Cu1 O8 Zn7 (No. 38)
functional: MACE-MPA-0 (machine-learned potential)
remark: without LO-TO splitting
highest Γ-point phonon frequency: 515 1/cm

Al8 Cu4 Sc1 (No. 139)
functional: PET-MAD-S 1.6 (machine-learned potential)
mean atomic volume: 14.5 Å3/atom

Ba3 O8 Sr1 Zr2 (No. 38), uniaxial ε_[001] = +3%, ε⊥ = 0
functional: HSE06@PBE
calculated energy band gap: 5.11 eV

Co2MoVSb4 (P-6m2)
functional: DFT (LDA)
calculated energy band gap: 0.00 eV

Ag1 Mg1 P1 (No. 62)
functional: MACE-MPA-0 (machine-learned potential)
Hill-averaged shear modulus GH: 18.02 GPa
aggregate Young's modulus Y (VRH): 50.16 GPa
Poisson's ratio from the Hill-averaged bulk and shear moduli: 0.392
isotropic aggregate VP: 4.456 km/s
transverse elastic wave velocity in the polycrystal: 1.881 km/s
Debye temperature ΘD from the average sound velocity: 242.9 K

Ge2 In2 O5 (No. 164)
functional: DFT (LDA)
remark: doubtful: the gap is so narrow that the bands may be inverted
effective mass of electrons: 0.17 m0

K1 Mg1 Sb1 (No. 129)
functional: DFT-PBEsol
remark: without LO-TO splitting
highest Γ-point phonon frequency: 266 1/cm

Li1 Si1 Y1 (No. 189)
functional: PET-OMat-S (machine-learned potential)
formation energy from the elements: -0.62 eV per atom